Simulation summary

formula	space group	functional	D(E) averaged from about 0.2 eV below to about 0.2 eV above EF [states/eV per atom]
trigonal WTiS₂Se₂	P3m1	rVV10	0.321